Simulation summary

Q: What does AM05 give for YMg2As2 (space group P-3m1) (remark: without LO-TO splitting)?
A: The top zone-centre optical mode is 285 cm-1.

Q: What does DFT (PBEsol) give for LuInC3N6 (space group R3c)?
A: The E_form is -0.4 eV atom⁻¹.

Q: What does HSE06 hybrid DFT give for Ru2YLaGe2Si4 (space group Amm2)?
A: The bulk modulus B is 125 GPa.

Task: estimate the DFT-LDA result for Hf2ZrSe4Te2 (space group P3m1).
Answer: near-Fermi-level density of states (DOS, window half-width ≈ 0.2 eV) 0.221 states/eV per atom

Q: What does DFT (PBEsol) give for Ru4CrNb3 (space group Im-3m)?
A: The near-Fermi-level density of states (DOS, window half-width ≈ 0.2 eV) is 0.877 states/eV per atom, the electron spin polarization in an energy window around EF is 33.22 %, the Voigt–Reuss–Hill shear modulus is 65.73 GPa, the Young's modulus E in the Hill approximation is 181.3 GPa, the elastic stiffness c11 is 287.1 GPa and the elastic stiffness c12 is 231.5 GPa.

Q: What does DFT (PBEsol) give for IrAl6Si2 (space group P-62m) (remark: without LO-TO splitting)?
A: The top zone-centre optical mode is 374 cm-1.

Q: What does GAM give for YCuOS (space group R-3m)?
A: The E_form is -1.7 eV atom⁻¹.

Task: estimate the MACE-MPA-0 (machine-learned potential) result for Sc3VO6 (space group R3).
Answer: polycrystalline transverse sound velocity 4.303 km/s and elastic Debye temperature θD 632.1 K